Simulation summary

With DFT-r2SCAN, we obtain for cubic Laves phase NbCr2 a DOS within ~0.2 eV of EF of 0.959 states/eV per atom.
With DFT-PBE, we obtain for L21 NbRu2Al a DOS within ~0.2 eV of EF of 0.077 states/eV per atom.
With DFT-PBE, we obtain for the hafnium platinum selenide HfPt2Se6 [P-3m1] a DOS within ~0.2 eV of EF of 0.117 states/eV per atom.
With PBE+D3(BJ), we obtain for the titanium molybdenum selenide TiMoSe4 [P-6m2] (uniaxial strain ∥ [0001]: -0.75%) (remark: doubtful) a DOS within ~0.2 eV of EF of 0.232 states/eV per atom.
With vdW-DF2, we obtain for Hf2ZrSe3Te3 [Cm] (uniaxial strain ∥ [010]: -2%) a DOS within ~0.2 eV of EF of 0.196 states/eV per atom.
With DFT-PBEsol, we obtain for the scandium niobium silicide ScNbSi2 [Pmc21] a DOS within ~0.2 eV of EF of 0.267 states/eV per atom.
Calculations on the Ta-Ti-Ru-Co compound TaTiRu2Co2 [Imm2] with rev-vdW-DF2 yield a DOS within ~0.2 eV of EF of 1.248 states/eV per atom.
Calculations on the Pd-Fe compound PdFe [Pm-3m] with DFT-r2SCAN (remark: not the ground state) yield a DOS within ~0.2 eV of EF of 1.097 states/eV per atom, a ⟨vF⟩ of 3.508 10⁵ m/s, a spin polarization near the Fermi level of -72.49 % and a largest local magnetic moment (spin contribution) of 3.279 μB. As measured, PdFe (CuAuI type, P4/mmm) has an ordered moment of 2.85 μB (for Fe).
Calculations on NiZnN2Cl2 [Amm2] (at p = 4 GPa) with rev-vdW-DF2 yield a DOS within ~0.2 eV of EF of 0.428 states/eV per atom.
Calculations on the strontium indium aluminum arsenide SrInAl2As [P3m1] with DFT-PBEsol yield a DOS within ~0.2 eV of EF of 0.401 states/eV per atom.
With DFT (LDA), we obtain for the tungsten platinum telluride WPtTe4 [P2/m] a DOS within ~0.2 eV of EF of 0.595 states/eV per atom.
Calculations on NiSi [P213] (on the lattice of IrSi) with DFT-PBE yield a DOS within ~0.2 eV of EF of 0.418 states/eV per atom.
Calculations on L1₀-ordered AuAg with DFT-PBE (remark: doubtful: the k-mesh, or the interpolation on it, may be too coarse) yield a DOS within ~0.2 eV of EF of 0.241 states/eV per atom.
Calculations on the platinum nickel germanide PtNi3Ge4 [R3] (in the unit cell of PtNi3Si4) with DFT-PBE yield a DOS within ~0.2 eV of EF of 0.350 states/eV per atom.
Calculations on NbSiC2 [P63mc] with DFT-r2SCAN yield a DOS within ~0.2 eV of EF of 0.411 states/eV per atom.
With LDA+SOC, we obtain for the zirconium rhenium sulfide ZrReS4 [P-6m2] (+1% equibiaxial strain in (0001), other strain components zero) a DOS within ~0.2 eV of EF of 0.583 states/eV per atom.